When zinc-blende AlSb is calculated with G₀W₀@r2SCAN (with r2SCAN's spin-orbit coupling added), the theoretical energy of the minimum direct gap above E_g in G₀W₀ with SO coupling is 0.53 eV.
When HfSiO4 [I41/amd] is calculated with G₀W₀@r2SCAN (with r2SCAN's spin-orbit coupling added), the theoretical energy of the minimum direct gap above E_g in G₀W₀ with SO coupling is 0.38 eV.